Simulation summary

With PET-OMat-S (machine-learned potential), we obtain for In₅Ga₃NAs₇ (R3) a transverse sound velocity v_t of the polycrystalline aggregate of 2.005 km s⁻¹ and a Debye temperature Θ_D from the average sound velocity of 233.2 K.
With r²SCAN+SOC, we obtain for VIr₅ (Cmmm) a DOS near E_F (about ±0.2 eV) of 0.587 states/eV per atom.
Calculations on a film with its surfaces parallel to the (110) planes of Ti₂NbRu₃ (~9 Å thick ({110} of the parent cubic lattice), outermost Ru replaced by Co) with PBEsol yield a DOS near E_F (about ±0.2 eV) of 0.737 states/eV per atom.
Calculations on Ir₈Pt (I4/mmm) with PBEsol yield a DOS near E_F (about ±0.2 eV) of 1.008 states/eV per atom, an isotropic shear modulus μ (Hill approximation) of 220.9 GPa, a Hill Young's modulus E_H of 553.7 GPa, a single-crystal elastic constant C11 of 685.1 GPa, a single-crystal elastic constant C12 of 181.8 GPa and a single-crystal elastic constant C13 of 254.1 GPa.
Calculations on Pt2Sn (I4/mmm) with r²SCAN+SOC yield a DOS near E_F (about ±0.2 eV) of 0.341 states/eV per atom and a mean Fermi velocity ⟨v_F⟩ of 10.22 10⁵ m/s.
Calculations on an In atom occupying a Cd lattice site (site 5 of 6) in Cd₂SSe (Pmm2) (1 out of 16) with PET-OMat-S (machine-learned potential) yield a substitution energy E_sub of 0.4 eV.
With r2SCAN, we obtain for a Bi atom occupying a Se lattice site in a sheet of Sn₂S₃Se (1 out of 6) a length of lattice vector a of 7.412 Å, a cell parameter along the b axis of 12.92 Å, a thickness between the outermost atoms of 3.791 Å, a mean distance between the dopant and its 3 nearest neighbours of 3.003 Å and a relative change in area per atom of 0.395 %.
With PBEsol, we obtain for a neutral B interstitial defect in CrPd₄Au₄ (I4/mmm) (supercell size: 27 atoms) (remark: not the ground state; doubtful) a total spin moment m_s of the cell of 10.98 μB.